- [Co(CH₂N₅)(CH₃N₅)(OH)(H₂O)₃]+ in water, octahedral, singlet, ligand bound by 2 ring N, protonated at ring N; ligand, in any protonation state: 5-aminotetrazolate: B3LYP-D4/C-PCM with no outer waters O-H bond length of the most positive H 0.973 Å, zero-point energy 558.1 kJ/mol, coordination number of Co 6
- [PtBr(H₂O)₃]+ in water, S = 0 state in square-planar geometry: B3LYP-D4/C-PCM with no outer waters O-H bond length of the most positive H 0.976 Å, zero-point energy 205.9 kJ/mol, coordination number of Pt 4
- aqueous [Bi(H3SiO4)2(H2O)3]⁺, roughly square pyramidal, singlet, ligand bound by 2 O, protonated at O ×6; ligand, in any protonation state: silicate: B3LYP-D4/C-PCM with no outer waters O-H bond length of the most positive H 0.973 Å, zero-point energy 442.2 kJ/mol, coordination number of Bi 5